r2SCAN+rVV10 gives a surface N atom (bonded to H and 2 Si; donating an H bond to N; level with the adsorbate-free surface's top heavy atom) beside reacted acetylacetone (enol) (split into C5H7O2 (on Si) and H (on N)) on bare (10-10) β-Si3N4 (adsorption density 0.76 nm⁻²) (remark: other products may be lower) an interatomic distance between bonded N and H atoms of 1.03 Å, a smallest bonded N–Si distance of 1.69 Å, a longest N-Si bond distance of 1.73 Å and a H···N hydrogen-bond length (as donor) of 1.96 Å.
r2SCAN+rVV10 predicts that a surface N atom (bonded to H and Si, and to In of the adsorbate; level with the adsorbate-free surface's top heavy atom) beside the adsorbed product of the step N-H* + InMe3 → N-InMe2* + CH4 on (2×1)-reconstructed Si(100) surface with one Si–NH2 and one Si–H per dimer, all Si–NH2 on the same side of the row (adsorption density 0.85 nm⁻²) (remark: the product may have lower forms) has an interatomic distance between bonded N and H atoms of 1.02 Å, an interatomic distance between bonded N and Si atoms of 1.71 Å and a r(N_surf–In_ads) of 2.14 Å.
r2SCAN+rVV10 gives an N atom (in C3H10NSi; bonded to H and Si, and to Si of the surface) of reacted SiMe3(NHSiMe3) (split into C3H9Si (on Si) and C3H10NSi (on Si)) on bare (010) surface of NiSi (space group Pnma, b < a and b < c) (adsorption density 0.44 nm⁻²) (remark: the thin slab distorts; the surface is metastable, as it has a lower form; other products may be lower) an interatomic distance between bonded N and H atoms of 1.01 Å, an interatomic distance between bonded N and Si atoms of 1.75 Å, a length of the N-Si bond to the substrate of 1.72 Å and a height relative to the topmost heavy atom of the surface before adsorption of 1.8 Å.
r2SCAN+rVV10 gives an N atom (bonded to H and 2 Si, and to Si of the surface) of intact adsorbed SiMe3(NHSiMe3) on buckled-dimer Si0.5Ge0.5(100)p(2×2) surface without adsorbates (adsorption density 0.82 nm⁻²) (remark: one random arrangement of the alloy) an interatomic distance between bonded N and H atoms of 1.03 Å, an interatomic distance between bonded N and Si atoms of 1.86 Å, a length of the N-Si bond to the substrate of 2.00 Å and a height relative to the topmost heavy atom of the surface before adsorption of 1.5 Å.
r2SCAN+rVV10 gives an N atom (bonded to 2 H and C, and to Co of the surface) of intact adsorbed BuNH2 on clean (0001) surface of cobalt (adsorption density 1.19 nm⁻²) an interatomic distance between bonded N and H atoms of 1.02 Å, an interatomic distance between bonded N and C atoms of 1.48 Å, a length of the N-Co bond to the substrate of 2.10 Å and a height relative to the topmost heavy atom of the surface before adsorption of 2.3 Å.